Simulation summary

With PET-OMat-S (machine-learned potential), we obtain for the (010) surface of Li3Tl2Br5 [C2/m] (8.3 Å film) a surface energy of 0.13 J/m². With r²SCAN+SOC, we obtain for a (11-20)-oriented surface of trigonal Ti<sub>6</sub>Ta<sub>2</sub>Mo [P-3, #147] (film 11.8 angstroms in thickness) (remark: doubtful: it includes the strain energy of another functional's geometry) a surface energy of 2.25 J/m². With r2SCAN, we obtain for a (010)-oriented surface of monoclinic PtSeTe [C2/m, #12] (film 8.0 angstroms in thickness) (remark: doubtful: it includes the strain energy of another functional's geometry) a surface energy of 0.85 J/m². With BEEF-vdW, we obtain for a (110)-oriented surface of tetragonal AgCu<sub>2</sub> [I4/mmm, #139] (film 9.6 angstroms in thickness) (remark: doubtful: it includes the strain energy of another functional's geometry) a surface energy of 1.05 J/m². With r²SCAN+SOC, we obtain for the (110) surface of Y3RhPd2InSn2 [Amm2] (3.6 Å film) (remark: doubtful: it includes the strain energy of another functional's geometry) a surface energy of 1.25 J/m². Calculations on a (110)-oriented surface of orthorhombic Ba<sub>3</sub>Au [Cmcm, #63] (film 8.4 angstroms in thickness) with r2SCAN yield a surface energy of 0.45 J/m². With r2SCAN, we obtain for a (001)-oriented surface of tetragonal Hf<sub>2</sub>Ir [I4/mmm, #139] (film 10.4 angstroms in thickness) a surface energy of 2.22 J/m². With PBEsol, we obtain for a (11-20)-oriented surface of rhombohedral Ga<sub>4</sub>AlAs<sub>4</sub>Sb [R3m, #160] (film 4.1 angstroms in thickness) a surface energy of 0.53 J/m². With r²SCAN+SOC, we obtain for the (11-20) surface of Hf2InN [R3m] (6.4 Å film) (remark: doubtful: it includes the strain energy of another functional's geometry) a surface energy of 1.78 J/m². Calculations on a (001)-oriented surface of tetragonal HfZrSn [P4/nmm, #129] (film 7.9 angstroms in thickness) with PBEsol yield a surface energy of 1.25 J/m². With r²SCAN+D3(BJ)-ATM, we obtain for a (11-20)-oriented surface of trigonal BaVRuO<sub>6</sub> [P312, #149] (film 5.1 angstroms in thickness) (remark: not the ground state; doubtful: it includes the strain energy of another functional's geometry) a surface energy of 0.45 J/m². With MS0, we obtain for a (11-20)-oriented surface of rhombohedral K<sub>2</sub>Na<sub>2</sub>HgAs<sub>2</sub> [R-3m, #166] (film 5.3 angstroms in thickness) (remark: doubtful: it includes the strain energy of another functional's geometry) a surface energy of 0.23 J/m².